## Cd₁₅Zn₁₆GaPTe₃₁ in Cm, No. 8
HSEsol results
density: 5.80 g/cm^3
ΔE vs. competing phases: 23 meV per atom

## Ag₃Ge₅P₆ in I4̄3m, No. 217
r²SCAN+rVV10 results
ΔEf: -0.05 eV/atom

## Sm₃Hf(HO₂)(SeO₄)₄(OH)₄·3H₂O in P1, No. 1
r²SCAN+rVV10 results
density: 4.61 g/cm^3
ΔE vs. competing phases: 44 meV per atom

## LiGeSi2As3 in P63/m
r²SCAN+rVV10 results
shear modulus μ: 10 GPa
Young's modulus of elasticity: 27 GPa

## Ta2ReC2 in I4/mmm
PBEsol results
bulk elastic modulus: 327 GPa

## LiScSe₂ in R3̄m, No. 166
HSE06 results
computed direct gap Eg^dir: 3.00 eV
bandgap calculated with spin–orbit coupling (SOC): 1.81 eV

## Mn₆Ge₂B in Fm3̄m, No. 225
r2SCAN results
atomic volume: 13.6 Å³/atom

## GaAl₃B₅ in P6̄m2, No. 187, (0001) surface plane
r2SCAN results
work function φ: 4.24 eV

## Ba₂TaNbC₂N₂ in Pmma, No. 51
r2SCAN results
atomic volume: 17.5 Å³/atom

## ThCu4Cd in F-43m, (311) surface
r2SCAN results
surface formation energy: 1.50 J m-2

## CdV₂F₁₂ in P2₁, No. 4
r²SCAN+U+rVV10 results
density: 3.83 g/cm^3
ΔE vs. competing phases: -16 meV per atom

## In2O3 in Pnma
r2SCAN results
density: 7.78 g/cm^3
ΔE vs. competing phases: 223 meV per atom
cohesive energy per atom: 4.29 eV/atom
lab value: In2O3 (Ia-3): cohesive energy 4.49 eV per atom; In2O3 (cubic, Ia-3): density 7.18 g/cm³ (298 K)

## Nd₃SbSe₃ in R3c, No. 161
r2SCAN results
shear modulus μ: 35 GPa
Young's modulus of elasticity: 89 GPa

## Hf₃HgB₅H in P3̄m1, No. 164
r2SCAN results
ΔEf: -0.84 eV/atom

## V₃AuC₂ in P3̄m1, No. 164
r2SCAN results
bulk elastic modulus: 221 GPa

## Ni₂Cu₂Zn₃Sn in R3̄m, No. 166
HSE06 results
magnetization M: 0.00 Bohr magnetons per atom

## Co₂Au₃Al₃ in P4/mmm, No. 123
r2SCAN results
density: 11.64 g/cm^3
ΔE vs. competing phases: 27 meV per atom
cohesive energy per atom: 4.18 eV/atom
N(EF): 0.28 per eV per atom

## Ga₂AlRhO₆ in P2₁/m, No. 11, carriers: electrons
HSE06 results
smallest principal electron effective mass (HSE06): 0.66 mₑ
assured electron density-of-states effective mass (HSE06): 2.80 mₑ
HSE06 conduction-band complexity factor: 4.6
assured n-type complexity factor calculated with the HSE06 hybrid functional: 4.6
minimum vertical separation between the two lowest conduction bands near the CBM (HSE06): 0.04 eV
smallest HSE06 direct gap between the first and second conduction bands near the band edge (up to 5 eV): 0.04 eV

## Ca₃PoO₆ in R3̄, No. 148
r2SCAN results
atomic volume: 14.9 Å³/atom

## Hg₄Zr₉N₆ in R3̄m, No. 166, (0001) surface plane
r2SCAN results
surface formation energy: 0.82 J m-2

## Ti6InGa in P-6m2, (20-21) surface
PBEsol results
surface formation energy: 1.96 J m-2

## KSn₃₀MoSe₃₂ in P1, No. 1
r²SCAN+rVV10 results
density: 5.95 g/cm^3
ΔE vs. competing phases: 30 meV per atom
cohesive energy per atom: 3.57 eV/atom

## HfTa₁₆B₄C₁₅ in P3̄m1, No. 164
r2SCAN results
magnetization M: 0.00 Bohr magnetons per atom

## Y₃Ni₄Sn₁₃ in Pm3̄n, No. 223
r²SCAN+U results
atomic volume: 21.9 Å³/atom

## LaW₂Si₂C in P4/mmm, No. 123
r2SCAN results
ΔEf: -0.42 eV/atom

## LiRh₅In₄ in C2/m, No. 12
PBEsol results
bulk elastic modulus: 160 GPa

## La₄AsN₃ in Pmmn, No. 59
r2SCAN results
atomic volume: 21.8 Å³/atom

## Ti₃Si in P4₂/n, No. 86, elements: metals
r2SCAN results
lowest antisite pair formation energy: 2.82 eV

## Rb₅Ba₃WSb₃O₁₆ in P1, No. 1
r2SCAN results
ΔEf: -2.16 eV/atom

## Nb₃Pb in P4/nmm, No. 129
r2SCAN results
density: 9.53 g/cm^3
cohesive energy per atom: 5.43 eV/atom
N(EF): 0.823 per eV per atom

## famatinite InGa₃As₄, (110) surface plane
r²SCAN+rVV10 results
surface formation energy: 0.80 J m-2

## Hf₂TiCo₂Hg₂ in I4/mmm, No. 139
r2SCAN results
bulk elastic modulus: 114 GPa